DFT results

the ordered LiBa0.5Sr0.5Sb(10-12) surface [P-3m1, No. 164] was studied in r²SCAN, where its E_surf equals 0.6 J m⁻².

Within r²SCAN, the (110) surface of NaSr23MnW7N32 [Cm] (no spin) (remark: perhaps lowered by a distortion) is found to have an E_surf of 0.9 J m⁻².

Within r²SCAN, a (10-10) slab of hafnium niobium carbide Hf5NbC6 [P3112, No. 151] is found to have an E_surf of 3.7 J m⁻².

Within r²SCAN, a (100) slab of lithium tin selenide LiSn4Se8 [C2/m, No. 12] is found to have an E_surf of 0.2 J m⁻².